Simulation summary

AM05 predicts that BaSrTiRuO<sub>6</sub> in F-43m (remark: doubtful: the cell and its end members may not have kept one structure) has an energy of mixing from Sr2TiRuO6 and Ba2TiRuO6 in the Fm-3m structure of 4.890 meV/atom.